{"compound": "wurtzite AlN", "space_group": "P63mc", "system": "Os on Al's site, charge 0, spin 1/2, about Cs symmetry, nucleus: Os with 4 N at 2.00 to 2.14 Å, part of the defect and with the most spin", "method": "PBEsol on HSE06 geometries", "remark": "transition-metal guests' couplings missed their lab check; much of the isotropic part may be the PAW potential's error; the PAW potential made test molecules' isotropic parts too large; the orbital term is left out, and may be large; the isotropic part lacks core polarization", "isotropic ¹⁸⁹Os hyperfine coupling a [MHz]": -52.9}
{"compound": "antiferrodistortive SrTiO3", "system": "Os(Ti) defect, charge +1, spin 3/2, about C1 symmetry, nucleus: Os with 6 O at 1.93 to 1.96 Å, part of the defect and with the most spin", "method": "HSE06", "remark": "transition-metal guests' couplings missed their lab check; much of the isotropic part may be the PAW potential's error; the PAW potential made test molecules' isotropic parts too large; some of the distortion may be the host's own; the orbital term is left out, and may be large; the isotropic part lacks core polarization; in a test radical the isotropic part was over 25% off the all-electron value", "isotropic ¹⁸⁹Os hyperfine coupling a [MHz]": -322}